cubic BeLiSb (F-43m) by HSE => density-of-states mass of the electrons in HSE06 1.75 mₑ, complexity factor of the electrons in HSE06 8.1, electron mass in HSE06, in the lightest direction 0.43 mₑ, electron mass in HSE06, in the heaviest direction 0.43 mₑ, least vertical distance from the electrons' band to the next, near its edge, in HSE06 0.23 eV, assured complexity factor of the electrons in HSE06 8.1
orthorhombic ISbTe (Pnma), carriers: electrons by HSE06 with spin-orbit coupling where it matters, at 300 K => density-of-states mass of the electrons in HSE06 1.14 mₑ
trigonal As₂Hf₃Se₉ (P31m), carriers: electrons by HSE06 with spin-orbit coupling where it matters, at 300 K => density-of-states mass of the electrons in HSE06 3.04 mₑ
monoclinic Se₂TeTh (P2₁/m), carriers: both by HSE06 with spin-orbit coupling where it matters, at 300 K => density-of-states mass of the electrons in HSE06 1.04 mₑ, density-of-states mass of the holes in HSE06 1.61 mₑ
orthorhombic HgSe (Pnma), carriers: electrons by HSE06 with spin-orbit coupling where it matters, at 300 K => density-of-states mass of the electrons in HSE06 0.96 mₑ
tetragonal CuGaHg₂S₄ (I-4) by HSE06 with spin-orbit coupling where it matters, at 300 K => density-of-states mass of the electrons in HSE06 0.12 mₑ
rock-salt CaTe (Fm-3m) by HSE06 with spin-orbit coupling where it matters, at 300 K => density-of-states mass of the electrons in HSE06 0.91 mₑ
rhombohedral CuLuTe₄Zn₂ (R3m) by HSE06 with spin-orbit coupling where it matters, at 300 K => density-of-states mass of the electrons in HSE06 1.63 mₑ
tetragonal Ga₂GeN₄Zn (I-4) by HSE06 with spin-orbit coupling where it matters, at 300 K => density-of-states mass of the electrons in HSE06 0.20 mₑ
diaspore-type GaHO₂ by HSE => density-of-states mass of the electrons in HSE06 0.32 mₑ, complexity factor of the electrons in HSE06 1, electron mass in HSE06, in the lightest direction 0.30 mₑ, electron mass in HSE06, in the heaviest direction 0.35 mₑ, least vertical distance from the electrons' band to the next, near its edge, in HSE06 2.27 eV, assured complexity factor of the electrons in HSE06 1
3R β-In₂Se₃ by HSE06 with spin-orbit coupling where it matters, at 300 K => density-of-states mass of the electrons in HSE06 1.75 mₑ
half-Heusler NiSiTi by HSE06 with spin-orbit coupling where it matters, at 300 K => density-of-states mass of the electrons in HSE06 1.78 mₑ
trigonal CdPb₂S₃ (P-3m1), carriers: both by HSE06 with spin-orbit coupling where it matters, at 300 K => density-of-states mass of the electrons in HSE06 0.80 mₑ, density-of-states mass of the holes in HSE06 0.43 mₑ
orthorhombic GePtS (Pca2₁), carriers: electrons by HSE06 with spin-orbit coupling where it matters, at 300 K => density-of-states mass of the electrons in HSE06 0.45 mₑ
IrSiSe (P21/c), carriers: electrons by HSE06 with spin-orbit coupling where it matters, at 300 K => density-of-states mass of the electrons in HSE06 1.34 mₑ
rhombohedral Al₅C₄OSc (R3m) by HSE06 with spin-orbit coupling where it matters, at 300 K => density-of-states mass of the electrons in HSE06 1.04 mₑ
rhombohedral InPSeSi (R3m) by HSE06 with spin-orbit coupling where it matters, at 300 K => density-of-states mass of the electrons in HSE06 2.19 mₑ
ZnO2 (Pa-3) by HSE => density-of-states mass of the electrons in HSE06 9.66 mₑ, complexity factor of the electrons in HSE06 12.6, electron mass in HSE06, in the lightest direction 1.78 mₑ, electron mass in HSE06, in the heaviest direction 1.78 mₑ, least vertical distance from the electrons' band to the next, near its edge, in HSE06 0.50 eV, assured complexity factor of the electrons in HSE06 12.6
monoclinic I₂SbScTe₂ (C2/m), carriers: electrons by HSE06 with spin-orbit coupling where it matters, at 300 K => density-of-states mass of the electrons in HSE06 1.06 mₑ
orthorhombic AlAsSi₈ (Pmn2₁) by HSE06 with spin-orbit coupling where it matters, at 300 K => density-of-states mass of the electrons in HSE06 1.08 mₑ
hexagonal BC₅K (P-6m2), carriers: electrons by HSE06 with spin-orbit coupling where it matters, at 300 K => density-of-states mass of the electrons in HSE06 1.06 mₑ
GaSiS (R-3m) by HSE06 with spin-orbit coupling where it matters, at 300 K => density-of-states mass of the electrons in HSE06 0.22 mₑ
orthorhombic GeSe (Pmc2₁), carriers: electrons by HSE06 with spin-orbit coupling where it matters, at 300 K => density-of-states mass of the electrons in HSE06 0.39 mₑ
Ga4SbAs3 (P-43m) by HSE06 with spin-orbit coupling where it matters, at 300 K => density-of-states mass of the electrons in HSE06 0.06 mₑ